Calculated properties

| Formula | Symmetry | Functional | Result | lab value |
|---|---|---|---|---|
| CrZnAs₂O₇ | P2₁/c | r²SCAN+U shifted to the HSE06 gap | calculated offset of the absorption onset above the band gap 0.79 eV; photon energy at which the direct absorption coefficient reaches 10 μm⁻¹ 5.90 eV; direct optical absorption coefficient α at λ = 589 nm 0.00 per μm; ideal solar cell efficiency for a 0.5 μm thick absorber with direct absorption only 7.1 % | - |
| Co₃Cr₃B₄ | Amm2 | r²SCAN | smallest boron–boron separation d_min 1.77 Å; shortest Co–B distance 2.06 Å; shortest Cr–B distance 2.21 Å | - |
| SnCuDy₃Se₇ | P6₃ | r²SCAN | elastic shear modulus 25.2 GPa; E 65.6 GPa; Poisson coefficient 0.30; crystal density 6.97 g/cm3; hydrostatic bulk modulus 54.6 GPa; universal anisotropy index (5G_V/G_R + K_V/K_R − 6) 0.23 | density = 7.1505 g/cm³ (hexagonal, calculated from lattice parameters) |
| GaPt₂La | Pnma | r²SCAN | real part of the dielectric constant at a wavelength of 633 nm -0.58; optical dielectric constant (imaginary part, 633 nm) 23 | - |
| beta-UO₆S | - | r²SCAN | Bader volume averaged over U sites 14.6 Å3; Bader volume averaged over S sites 3.4 Å3; Bader volume averaged over O sites 16.5 Å3 | - |
| Ir₇Ca₃B₂ | R-3m | r²SCAN | compression modulus 196 GPa | - |
| Co₉MoV₂ | R3m | r²SCAN | average net Bader charge per V atom 1.12 e; average net Bader charge per Mo atom 0.69 e; average net Bader charge per Co atom -0.33 e | - |
| SnGaYBr₆ | P4₂nm | r²SCAN+rVV10 | Sn-site V_zz -2.23 ×10²¹ V/m²; electric field gradient asymmetry η at the tin nucleus 0.97 | - |